Simulation summary

Crystal & Case & Theory & Remark & Result \\
\hline
AlN & Ca on the Al site next to Zn on the Al site, charge +1, spin 3/2, about Cs symmetry, nucleus: N with 3 Al at 1.90 to 1.95 Å and 1 Ca at 2.22 Å, with the most spin, mean of 2 alike & PBEsol on HSE06 geometries & a state with opposed spins is lower; the ground state is unsure & ¹⁴N isotropic hyperfine coupling constant 4.43 MHz; nitrogen-14 anisotropic hyperfine parameter (A∥ − a)/2 7.81 MHz; e²Qq/h (¹⁴N) 3.01 MHz; spin-up minus spin-down electron count in the atom's Voronoi cell 0.512 electrons \\
the reaction H2* + F* → HF* + H* on Al-terminated D023-ZrAl3(110) & - & RPBE//rev-vdW-DF2 & no saddle was found on the path & barrier along the proposed path, relative to the separately adsorbed reactants 1.53 eV \\
unpassivated germanium (100) in the p(2×2) tilted-dimer structure & C atom (bonded to 3 H and C; one of 4 alike) of intact adsorbed SiH3(NiPr2), adsorbate coverage of 0.78 per nm² & r²SCAN+rVV10 & - & bond length d(C-H) 1.09 angstrom; bonded C–C distance 1.53 angstrom; vertical offset Δz from the highest non-H atom of the pre-adsorption surface 4.8 angstrom \\
reaction of HF with Ge(SiH3)3–OH (model compound for SiGe) that cleaves the Ge–O linkage in aqueous solution & adduct-free direct pathway, 1 M etchant, 3 added explicit waters & LC-ωPBE-D3(BJ)/SMD//B3LYP-D4 & this method missed its lab check & relative Gibbs energy of the pre-reactive complex (25 °C, separated reactants as zero) 15.8 kJ/mol; relative Gibbs energy of the TS at 25 °C (Ge-F formation, Ge-O cleavage and 4 H transfers, separated reactants = 0) 67.2 kJ/mol; free energy of the product complex with respect to the isolated reactants at 25 °C 7.1 kJ/mol \\
SiO2 on Si0.75Ge0.25(001) strained to Si & Si dangling bond (backed by two Si and one Ge, a model of the Pb1 centre) with N in place of the Si near the interface, 1.0 Å into the Si0.75Ge0.25 from interface 1 & HSE06 & one site in one model & spin-only total magnetic moment of the supercell, charge state 0 0.00 μB; length of the shortest bond formed by the N atom, with Si, charge state 0 1.744 angstrom; IAO charge on the nitrogen atom (q = 0) -1.00 e \\
amorphous Ga-Zn-O with Ga:Zn = 5:1 & O atom (neighbours Ga at 1.82 Å (which has 4 O), Ga at 1.96 Å (4 O), Zn at 2.07 Å (6 O)), defect-free quenched configuration #6, spectral broadening 1 eV, measured ZnO peak used as the energy calibration standard & r²SCAN with a full core hole & not checked against measurements; a learned potential made the glass & oxygen K-edge photoabsorption cross section at peak 1 of 2 1.09 Mb; X-ray absorption cross-section σ at the 2nd of 2 O K-edge peaks 0.52 Mb \\
substitutional defect (OH)_Te in an unsupported 2H-WTe2 monolayer & - & rev-vdW-DF2 & the same atoms are lower as another defect; not checked against measurements & formation energy when neutral (from O2 gas, H2 gas and solid Te) -1.42 eV \\
amorphous In-Zn oxide (In:Zn = 1:1) & O atom (neighbours In at 2.03 Å (which has 5 O), In at 2.07 Å (6 O), In at 2.14 Å (6 O); 3.11 Å from the defect) at an O vacancy with one H 4.2 Å away (charge +1; as H on metal; the missing O was bonded to 3 In and 1 Zn; the metals nearest to the vacant site are In at 2.0 Å, In at 2.3 Å, In at 2.5 Å, Zn at 2.6 Å and Zn at 2.6 Å) & r²SCAN ΔSCF & not checked against measurements; a learned potential made the glass; without the cell's charged background, about 0.2 eV higher per unit of positive charge & O 1s core-level binding energy shift relative to the O average in the defect-free film -0.30 eV \\